Computed values

Within PBE, GeNiPdSi in Pmm2 (3 GPa) is found to have a unit-cell parameter a of 3.297 Å, a lattice parameter b of 3.344 Å, a length of lattice vector c of 4.972 Å, a density of 8.051 g/cm³, a mean NN distance of 2.380 Å and a smallest first-neighbour distance of palladium of 2.392 Å. BaCrSb2 in I4/mmm (uniaxial strain ∥ [100]: +2.4%, transverse dimensions constant) was studied in PBE, where its net magnetic moment μ equals 0.00 Bohr magnetons per atom. Within PW91, a free-standing 2D crystal of PbS2Se2Ta (remark: doubtful) is found to have a work function φ of 5.45 eV. AuBi8Pd in C222 was studied in LAK, where its DOS within ~0.2 eV of EF equals 0.545 states/eV per atom. zinc-blende CdSe in F-43m was studied in rSCAN, where its calculated band gap Eg equals 0.99 eV. As measured, it has a band gap of 1.67 eV (zincblende). Within PBE, MoS3TeW in P3m1 (remark: doubtful: it includes the strain energy of another functional's geometry) is found to have an E_form of -0.60 eV per atom. Hf2SSeSi2 in P4mm (uniaxial strain ∥ [001]: +0.5%) was studied in HSE06, where its calculated band gap Eg equals 0.00 eV. CsCl-type LiAu in Pm-3m was studied in PBE+D3(BJ), where its DOS within ~0.2 eV of EF equals 0.256 states/eV per atom.